DFT results

At the r²SCAN+rVV10 level, wz-AlN:Zn,Sn with 12.5% Zn and 12.5% Sn as percentages of all cation sites (cell relaxed to zero stress, single Al$_{36}$Zn$_{6}$Sn$_{6}$N$_{48}$ SQS, all units switched together via the layered hexagonal phase) (remark: this method missed its lab check; real films switch at far lower fields) shows an intrinsic coercive field for forward switching, from the steepest slope of the energy path of 30.3 MV/cm and an intrinsic coercive field from the maximum slope of the switching path, backward of 29.7 MV/cm.